DFT results

Q: What does HSE06 give for a near-interfacial O_i defect in the SiO2-on-4H-SiC(1-100) structure (0.0 Å into the 4H-SiC from interface 2, bonded to 2 Si at charge +1, bonded to 2 Si at charge -2) (remark: one site in one model; the defect moves or rebonds away from this site)?
A: The net spin magnetic moment in charge state -2 is 0.00 μ_B, the d_min of the O atom (bond to Si, q = -2) is 1.595 Å and the partial charge of the oxygen atom from intrinsic atomic orbitals, charge state -2 is -0.90 e.